Calculated properties

rhombohedral Mn₃Rh₄Bi [R3̄m]
functional: PBE with spin-orbit coupling, self-consistent
self-consistent anisotropy constant K in PBE: 1.67 MJ/m³
self-consistent anisotropy energy per magnetic atom in PBE: 0.251 meV

hexagonal FeInO₃
functional: PBE with spin-orbit coupling, self-consistent
self-consistent anisotropy constant K in PBE: 4.29 MJ/m³
self-consistent anisotropy energy per magnetic atom in PBE: 1.583 meV